BEEF-vdW on rev-vdW-DF2 geometries predicts that an ordered monolayer of the carboxylic acid C7H5F9O2 (R-COOH → RCOO* + ½ H2, R = 1H,1H,2H,2H-perfluorohexyl) on adsorbate-free Rh(111) surface (3.22 molecules per nm², 2 per cell) (remark: this kind of calculation missed its lab check; such changes were mostly too negative) has a Φ_coated − Φ_uncoated of 0.73 eV.